TlFr2F5 (P4/mmm) / r2SCAN meta-GGA / formation energy per atom -2.51 eV atom⁻¹
Pd2Nb3Ta3 (C2/m) / r2SCAN meta-GGA / formation energy per atom -0.12 eV atom⁻¹